{"formula": "BaSnHgO₂Cl₂", "sg": "Cm, monoclinic", "xc": "mBEEF", "formation energy per atom [eV/atom]": -1.7}
{"formula": "Nb2C", "sg": "Pnnm", "xc": "MS1", "formation energy per atom [eV/atom]": -0.5, "experiment": "Nb2C (phase not stated): formation enthalpy = -0.65641 eV/atom (298 K)"}
{"formula": "ZnBr₂ (zinc bromide)", "sg": "P-3m1, trigonal", "xc": "rVV10", "formation energy per atom [eV/atom]": -1.1, "experiment": "ZnBr2 (I41/acd): formation enthalpy = -76 kcal/mol"}
{"formula": "Cd₄Zn₂SeS₃Te₂", "sg": "C2, monoclinic", "xc": "HSE06", "formation energy per atom [eV/atom]": -0.7}
{"formula": "BeZnS2", "sg": "Pmn21", "xc": "r²SCAN", "formation energy per atom [eV/atom]": -1.1}
{"formula": "Ta₂Nb₃N₅ (tantalum niobium nitride)", "sg": "P-6m2, hexagonal", "xc": "HSE06", "remark": "doubtful: it includes the strain energy of another functional's geometry", "formation energy per atom [eV/atom]": -1.3}
{"formula": "CuAg3Br4Cl4", "sg": "C2/m", "xc": "LDA", "remark": "doubtful", "formation energy per atom [eV/atom]": -0.6}
{"formula": "Li4TiSnN4", "sg": "C2/m", "xc": "r²SCAN", "formation energy per atom [eV/atom]": -0.7}
{"formula": "Sc₂LaBiO₆ (scandium lanthanum bismuth oxide)", "sg": "Cc, monoclinic", "xc": "r²SCAN", "formation energy per atom [eV/atom]": -3.2}
{"formula": "SrMg₅Sb₄ (strontium magnesium antimonide)", "sg": "P-3m1, trigonal", "xc": "r²SCAN", "formation energy per atom [eV/atom]": -0.7}
{"formula": "Li2BaS2", "sg": "I4/mmm", "xc": "MACE-MPA-0 (machine-learned potential)", "formation energy per atom [eV/atom]": -1.6}
{"formula": "Ti₃MoIr₂ intermetallic", "sg": "Cmmm, orthorhombic", "xc": "LDA", "formation energy per atom [eV/atom]": -0.8}
{"formula": "Ti₃Mo₂Al intermetallic", "sg": "P4/mmm, tetragonal", "xc": "r²SCAN", "formation energy per atom [eV/atom]": -0.2}
{"formula": "CsKSe (cesium potassium selenide)", "sg": "P4₂/mmc, tetragonal", "xc": "MACE-MPA-0 (machine-learned potential)", "formation energy per atom [eV/atom]": -1.1}
{"formula": "CdTl4P4S", "sg": "R3m", "xc": "PBEsol", "formation energy per atom [eV/atom]": 0.1}
{"formula": "BaAg2InSn", "sg": "Imm2", "xc": "r²SCAN", "formation energy per atom [eV/atom]": -0.4}
{"formula": "Cd₄HgSeTe₄", "sg": "R3m, rhombohedral", "xc": "PBEsol", "formation energy per atom [eV/atom]": -0.4}
{"formula": "CuCd₂AlS₄ (copper cadmium aluminum sulfide)", "sg": "I-4, tetragonal", "xc": "r²SCAN", "formation energy per atom [eV/atom]": -0.9}
{"formula": "LiMgAgTe₂ (lithium magnesium silver telluride)", "sg": "I-4m2, tetragonal", "xc": "PBEsol+SOC", "remark": "doubtful: it includes the strain energy of another functional's geometry", "formation energy per atom [eV/atom]": -0.5}
{"formula": "Pb₂Sn₂HgS₅ (lead tin mercury sulfide)", "sg": "Cm, monoclinic", "xc": "rev-vdW-DF2", "formation energy per atom [eV/atom]": -0.5}
{"formula": "SrLaGa2", "sg": "Amm2", "xc": "MS2", "remark": "doubtful: it includes the strain energy of another functional's geometry", "formation energy per atom [eV/atom]": -0.5}
{"formula": "Ta₂PtPd intermetallic", "sg": "Cmmm, orthorhombic", "xc": "HSE06", "remark": "doubtful: it includes the strain energy of another functional's geometry", "formation energy per atom [eV/atom]": -0.6}
{"formula": "CrPd₂Ni₃P₃ (chromium palladium nickel phosphide)", "sg": "Amm2, orthorhombic", "xc": "rMS-RPBEl", "formation energy per atom [eV/atom]": -0.5}
{"formula": "MgZn₄O₅ (magnesium zinc oxide)", "sg": "I4/m, tetragonal", "xc": "r²SCAN", "formation energy per atom [eV/atom]": -1.8}